formula, space group, functional, Bader partial charge averaged over Na sites [e], Bader partial charge averaged over Pa sites [e], Bader partial charge averaged over U sites [e], Bader partial charge averaged over Se sites [e]
Na3 Pa1 Se6 U2, "C2/m, No. 12", r2SCAN+rVV10, 0.86, 1.93, 1.75, -1.33